Calculated properties

Task: estimate the GGA-PBEsol result for InFe$_{2}$Ti (space group Fm$\bar{3}$m).
Answer: volume 13 Å^3/atom

Q: What does HSE06+D3 give for CdPSeS$_{2}$ (space group C2/m)?
A: The volume is 24 Å^3/atom.

Task: estimate the r²SCAN result for InSc$_{2}$N$_{3}$ (space group C2/m) (remark: without LO-TO splitting).
Answer: ω$_{max}$(Γ) 619 cm^-1

Task: estimate the GGA-PBEsol result for eta-Ti$_{3}$N$_{2}$ (space group R$\bar{3}$m) (at p = 10 GPa).
Answer: lowest optical phonon frequency at Γ (imaginary shown as negative) 140.8 cm^-1

Q: What does r2SCAN+rVV10 give for AlGa$_{3}$PAs$_{3}$ (space group R3m) (+1.2% (11$\bar{2}$0) biaxial strain)?
A: The computed smallest direct gap is 1.297 eV.

Q: What does GGA-PBEsol give for Nb$_{5}$Si (space group Cmmm)?
A: The density of electronic states g(E) within roughly 0.2 eV on either side of the Fermi level is 0.861 states/eV per atom.

Q: What does r²SCAN give for TlHI2 (space group I4/mcm)?
A: The hole eff. mass (directional harmonic avg.) is 0.525 m₀ and the Γ-point frequency of the computational cell's topmost phonon branch is 699.1 cm^-1.

Task: estimate the PBEsol+SOC result for WFe$_{3}$V$_{4}$ (space group Im$\bar{3}$m).
Answer: computed band-gap energy 0.0 eV

Task: estimate the vdW-DF2 result for Ga$_{2}$Sc$_{4}$N (space group I4/mmm).
Answer: volume 20 Å^3/atom

Q: What does TM give for Be$_{2}$Hg$_{2}$SSe$_{3}$ (space group P3m1)?
A: The volume is 22 Å^3/atom.

Task: estimate the r²SCAN result for Al$_{5}$PSb$_{4}$ (space group I$\bar{4}$) (-2.4% (001) biaxial strain).
Answer: volume 27 Å^3/atom

Task: estimate the GGA-PBEsol result for Mg4Mn4Sn2SiGe (space group Imm2).
Answer: net spin moment 0.7 μ_B/atom

Q: What does r²SCAN give for Pt$_{3}$SnGe$_{2}$ (space group P6/mmm) (remark: without LO-TO splitting)?
A: The ω$_{max}$(Γ) is 243 cm^-1.

Task: estimate the PET-OMAD-S (machine-learned potential) result for BeMgGe$_{2}$As$_{2}$P$_{2}$ (space group C2).
Answer: bulk modulus B$_{0}$ 69 GPa

Task: estimate the PET-MAD-S 1.6 (machine-learned potential) result for Zr$_{2}$Mg$_{3}$ (space group R$\bar{3}$m) ((0001) biaxial strain, ε$_{∥}$ = +3%, ε$_{⊥}$ = 0).
Answer: strain energy 14.98 meV/atom and average in-plane stress (tensile positive) 3.332 GPa

Task: estimate the r2SCAN+rVV10 result for NiRbCsO$_{2}$ (space group Cmcm).
Answer: maximum spin magnetic moment on a single atom 1.312 μ_B and mixing energy relative to Cs$_{2}$NiO$_{2}$ and Rb$_{2}$NiO$_{2}$ in the I4/mmm structure 8.916 meV/atom

Q: What does GGA-PBEsol give for Mn$_{3}$BeSe$_{4}$ (space group Cm)?
A: The hole eff. mass (directional harmonic avg.) is 1.786 m₀, the G$_{Hill}$ is 16.03 GPa, the E$_{VRH}$ is 43.69 GPa, the Γ-point frequency of the computational cell's topmost phonon branch is 490.5 cm^-1, the maximum spin magnetic moment on a single atom is 3.981 μ_B and the Poisson's ratio (Voigt–Reuss–Hill average) is 0.362.

Q: What does HSE give for Al5P4Sb (space group Cm) (remark: without LO-TO splitting)?
A: The ω$_{max}$(Γ) is 441 cm^-1.

Task: estimate the r²SCAN result for SnCu$_{2}$Te$_{3}$ (space group Imm2) (at p = 3 GPa) (remark: without LO-TO splitting).
Answer: ω$_{max}$(Γ) 200 cm^-1

Task: estimate the rVV10 result for BiSb3S4Te2 (space group Pm).
Answer: Bi–neighbour distance averaged over the 3 closest atoms 2.918 Å and Sb–neighbour distance averaged over the 3 closest atoms 2.710 Å

Q: What does r2SCAN+D3(BJ) give for Al$_{2}$GaScO$_{6}$ (space group R3m) (remark: without LO-TO splitting)?
A: The ω$_{max}$(Γ) is 751 cm^-1.

Task: estimate the GGA-PBEsol result for Al$_{2}$Pt$_{5}$Gd (space group I4/mmm).
Answer: lowest optical phonon frequency at Γ (imaginary shown as negative) 74.23 cm^-1

Task: estimate the r²SCAN result for Ag$_{3}$Ni$_{2}$Rh (space group P4/mmm) (keeping the RhNi$_{2}$Zn$_{3}$ lattice).
Answer: lowest optical phonon frequency at Γ (imaginary shown as negative) 127.6 cm^-1

Q: What does HISS give for MoZn$_{3}$N$_{4}$ (space group I$\bar{4}$2m)?
A: The computed band-gap energy is 3.5 eV.